## 3C-carborundum [F-43m, cubic], Ca interstitial (Ca<sub>i</sub>), in the lowest form on its migration path
DFT-PBEsol results
remark: a rival form or path lies close; not checked against measurements
relaxation volume (charge +2, Fermi level at the valence band top): 20.7 Å³
relaxation volume (charge +2, Fermi level at the conduction band bottom): 19.4 Å³